Computed values

Q: What does transition-state theory on optB88-vdW//r²SCAN+rVV10 give for MoO2Cl2 adsorbed on a full inhibitor layer of octylphosphonic acid (bound by OctPO3H2 + NH2* → PC8H18O3* + NH3; 4.3 per nm²) on a-Si3N4 with 4.3 NH2/nm² and 4.3 NH/nm² (A = 1.16 nm², P = 10 Pa) (remark: not checked against measurements; one patch of a glass that a learned potential made; the slab has a lower form; with estimated vibrations)?
A: The common logarithm of the fraction of sites occupied by the intact molecule at equilibrium at 400 °C, disregarding reactions is -9.8.

Q: What does transition-state theory on optB88-vdW//r²SCAN+rVV10 give for bis(ethylcyclopentadienyl)ruthenium adsorbed on a full inhibitor layer of phenylphosphonic acid (bound by PhPO3H2 + OH* → PC6H6O3* + H2O; 3.4 per nm²) on amorphous SiO2 surface bearing 4.1 OH groups per nm² (A = 1.45 nm², P = 10 Pa) (remark: not checked against measurements; one patch of a glass that a learned potential made; the slab has a lower form; with estimated vibrations)?
A: The common logarithm of the fraction of sites occupied by the intact molecule at equilibrium at 250 °C, disregarding reactions is -6.8.

Q: What does transition-state theory on rev-vdW-DF2//r²SCAN+rVV10 give for H2 adsorbed on OH-terminated a-HfO2 (6.7 groups/nm²) following O–H* + Mo[NC(CH3)3]2[N(CH3)2]2(g) → O–Mo[NC(CH3)3]2[N(CH3)2]* + HN(CH3)2(g) (A = 2.39 nm², P = 10 Pa) (remark: not checked against measurements; one patch of a glass that a learned potential made; the reference surface relaxed to a lower form)?
A: The common logarithm of the fraction of sites occupied by the intact molecule at equilibrium at 250 °C, disregarding reactions is -7.6.

Q: What does transition-state theory on rev-vdW-DF2//r²SCAN+rVV10 give for WOCl4 adsorbed on a full inhibitor layer of aniline (bound by aniline + OH* → C6H6N* + H2O; 4.5 per nm²) on amorphous Al2O3 surface bearing 7.2 OH groups per nm² (A = 1.11 nm², P = 10 Pa) (remark: not checked against measurements; one patch of a glass that a learned potential made; the slab has a lower form; with estimated vibrations)?
A: The common logarithm of the fraction of sites occupied by the intact molecule at equilibrium at 400 °C, disregarding reactions is -10.2.

Task: estimate the transition-state theory on r²SCAN+rVV10 result for bis(ethylcyclopentadienyl)ruthenium adsorbed on a full inhibitor layer of diethyl disulfide (bound by Et2S2 → 2 C2H5S*; 2.8 per nm²), less one molecule per cell, on TiN (100), bare (A = 1.78 nm², P = 10 Pa) (remark: not checked against measurements; with estimated vibrations).
Answer: common logarithm of the fraction of sites occupied by the intact molecule at equilibrium at 250 °C, disregarding reactions -7.6

Q: What does transition-state theory on rev-vdW-DF2//r²SCAN+rVV10 give for tricarbonyl(trimethylenemethane)ruthenium adsorbed on a full inhibitor layer of FC6H4NH2 (bound by FC6H4NH2 → C6H5NF* + ½ H2; 2.5 per nm²) on Ru (0001), bare (A = 1.57 nm², P = 10 Pa) (remark: not checked against measurements; with estimated vibrations)?
A: The common logarithm of the fraction of sites occupied by the intact molecule at equilibrium at 250 °C, disregarding reactions is -9.1.

Task: estimate the transition-state theory on rev-vdW-DF2//r²SCAN+rVV10 result for tricarbonyl(cycloheptatriene)molybdenum adsorbed on a full inhibitor layer of ethanol (bound by EtOH → C2H5O* + ½ H2; 6.7 per nm²) on W (110), bare (A = 1.48 nm², P = 10 Pa) (remark: not checked against measurements; with estimated vibrations).
Answer: common logarithm of the fraction of sites occupied by the intact molecule at equilibrium at 250 °C, disregarding reactions -9.9

Task: estimate the transition-state theory on r²SCAN+rVV10 result for HfCl4 adsorbed on a full inhibitor layer of aniline (bound by aniline → C6H6N* + ½ H2; 3.9 per nm²), less one molecule per cell, on Mo(110) with a (2×1) overlayer of 0.5 ML O in threefold hollow sites (A = 1.82 nm², P = 10 Pa) (remark: not checked against measurements; it binds more strongly between the inhibitors; rates may be too high at low temperature; with estimated vibrations).
Answer: common logarithm of the fraction of sites occupied by the intact molecule at equilibrium at 250 °C, disregarding reactions -7.0

Task: estimate the transition-state theory on r²SCAN+rVV10 result for tetrakis(dimethylamido)hafnium adsorbed on a full inhibitor layer of butanethiol (bound by BuSH + NH2* → C4H9S* + NH3; 3.4 per nm²), less one molecule per cell, on Si(100)-(2×1):NH2,H (one pair per dimer, NH2 confined to one side of the dimer row) (A = 1.18 nm², P = 10 Pa) (remark: not checked against measurements; with estimated vibrations).
Answer: common logarithm of the fraction of sites occupied by the intact molecule at equilibrium at 250 °C, disregarding reactions -7.9

Task: estimate the transition-state theory on r²SCAN+rVV10 result for SiHCl3 adsorbed on Ge(100)-(2×1):H with one H per dimer atom (A = 1.28 nm², P = 10 Pa) (remark: not checked against measurements).
Answer: common logarithm of the fraction of sites occupied by the intact molecule at equilibrium at 250 °C, disregarding reactions -9.8

Task: estimate the transition-state theory on HSE06-D3(BJ)//r²SCAN+rVV10 result for tetrakis(ethylmethylamido)hafnium adsorbed on 4H-SiC(0001) slab with every top-layer silicon atom terminated by one OH group (A = 1.80 nm², P = 10 Pa) (remark: not checked against measurements; on the hexagonally stacked one of this polytype's two terraces).
Answer: common logarithm of the fraction of sites occupied by the intact molecule at equilibrium at 250 °C, disregarding reactions -8.6

Task: estimate the transition-state theory on rev-vdW-DF2//r²SCAN+rVV10 result for dicarbonyl(cyclopentadienyl)cobalt adsorbed on Cu (111), bare (A = 0.88 nm², P = 10 Pa) (remark: this method missed its lab check on desorption; a structure isn't fully relaxed).
Answer: common logarithm of the fraction of sites occupied by the intact molecule at equilibrium at 250 °C, disregarding reactions -5.3

Task: estimate the transition-state theory on rev-vdW-DF2//r²SCAN+rVV10 result for H2 adsorbed on a full inhibitor layer of ethanol (bound by EtOH + OH* → C2H5O* + H2O; 4.5 per nm²) on hydroxylated m-ZrO2(-111) slab carrying 4.5 bridging OH per nm² (A = 1.33 nm², P = 10 Pa) (remark: r2SCAN+rVV10 missed its lab check on layers' densities and losses).
Answer: common logarithm of the fraction of sites occupied by the intact molecule at equilibrium at 250 °C, disregarding reactions -8.3

Task: estimate the transition-state theory on r²SCAN+rVV10 result for (2,4-dimethylpentadienyl)(ethylcyclopentadienyl)ruthenium adsorbed on Mo native oxide, modeled as a-MoO3 with 4.1 OH/nm² (A = 1.46 nm², P = 10 Pa) (remark: not checked against measurements; an electron probably moves on adsorption; its electronic state is in doubt; one patch of a glass that a learned potential made; the adsorbed molecule is an ion).
Answer: common logarithm of the fraction of sites occupied by the intact molecule at equilibrium at 250 °C, disregarding reactions 0.0

Task: estimate the transition-state theory on r²SCAN+rVV10 result for H2 adsorbed on amorphous Ta2O5 with 4.7 OH per nm², carrying the product of Ru(PhEt)(Et-chd) → RuC8H12* + C8H10* (and then C8H10 leaves to the gas) (A = 1.27 nm², P = 10 Pa) (remark: not checked against measurements; includes a rearrangement of the surface; one patch of a glass that a learned potential made; the precursor's own reaction is doubtful; the slab has a lower form).
Answer: common logarithm of the fraction of sites occupied by the intact molecule at equilibrium at 250 °C, disregarding reactions -9.5

Q: What does transition-state theory on optB88-vdW//r²SCAN+rVV10 give for tricarbonyl(trimethylenemethane)ruthenium adsorbed on a full inhibitor layer of (dimethylamino)trimethylsilane (bound by SiMe3(NMe2) + H* → SiC3H9* + C2H7N; 2.8 per nm²) on (0001) facet of wurtzite-type ZnO bearing 5.6 bridging hydroxyl (OH) groups per square nanometer (A = 1.44 nm², P = 10 Pa) (remark: not checked against measurements; the polar slab has an unscreened field; with estimated vibrations)?
A: The common logarithm of the fraction of sites occupied by the intact molecule at equilibrium at 250 °C, disregarding reactions is -9.6.

Q: What does transition-state theory on r²SCAN+rVV10 give for butanal adsorbed on bare c-TaN(100) (distorted) (A = 1.54 nm², P = 10 Pa) (remark: not checked against measurements; a bond of the adsorbed molecule is much longer than in the gas; its electronic state is in doubt; the ideal slab's distortion is peculiar to this cell)?
A: The common logarithm of the fraction of sites occupied by the intact molecule at equilibrium at 250 °C, disregarding reactions is 0.0.

Q: What does transition-state theory on rev-vdW-DF2//r²SCAN+rVV10 give for H2 adsorbed on amorphous TiO2 with 4.1 OH per nm², carrying the product of O-H* + RuCp2 → O-Ru(C5H5)* + CpH (1.46 nm² cell, gas at 10 Pa) (remark: not checked against measurements; includes a rearrangement of the surface; one patch of a glass that a learned potential made)?
A: The common logarithm of the fraction of sites occupied by the intact molecule at equilibrium at 250 °C, disregarding reactions is -8.0.

Task: estimate the transition-state theory on HSE06-D3(BJ)//r²SCAN+rVV10 result for MoCl5 adsorbed on a full inhibitor layer of ethanol (bound by EtOH + OH* → C2H5O* + H2O; 3.4 per nm²), less one molecule per cell, on amorphous WO3 with 4.1 OH per nm² (a model of tungsten's native oxide) (1.46 nm² cell, gas at 10 Pa) (remark: not checked against measurements; one patch of a glass that a learned potential made; with estimated vibrations).
Answer: common logarithm of the fraction of sites occupied by the intact molecule at equilibrium at 400 °C, disregarding reactions -5.6